{"formula": "In₄AlPSb₄", "sg": "Cm, #8", "case": "tin at the indium position (Sn_In) (site 2 of 4), substitution level 1/12", "xc": "GAM", "energy of substitution [eV]": 0.5}
{"formula": "BaCu₈P₄", "sg": "P1̄, #2", "case": "zinc at the copper position (Zn_Cu) (11-fold site), substitution level 1/16", "xc": "optPBE-vdW", "remark": "doubtful: it includes the strain energy of another functional's geometry", "energy of substitution [eV]": 0.1}
{"formula": "MgSc₃Ni₈", "sg": "Cm, #8", "case": "copper at the nickel position (Cu_Ni) (site 1 of 4), substitution level 1/24", "xc": "HSE", "energy of substitution [eV]": 0.2}
{"formula": "Sr₄PSe₂", "sg": "P2₁/m, #11", "case": "antimony at the phosphorus position (Sb_P), substitution level 1/4", "xc": "HSE", "energy of substitution [eV]": -0.3}
{"formula": "C15 TaV₂", "sg": "Fd3̄m, #227", "case": "indium at the vanadium position (In_V), substitution level 1/16", "xc": "GGA-PBEsol", "energy of substitution [eV]": 0.6}
{"formula": "La₂Au₇Al₃", "sg": "P2/m, #10", "case": "lead at the aluminum position (Pb_Al) (next to 2 Al and 6 Au), substitution level 1/6", "xc": "r²SCAN", "energy of substitution [eV]": 0.9}
{"formula": "GaS", "sg": "R3̄m, #166", "case": "molybdenum at the sulfur position (Mo_S), substitution level 1/14", "xc": "rVV10", "energy of substitution [eV]": 5.0}
{"formula": "HfZrAg", "sg": "I4mm, #107", "case": "sodium at the zirconium position (Na_Zr), substitution level 1/9", "xc": "r²SCAN", "energy of substitution [eV]": 2.1}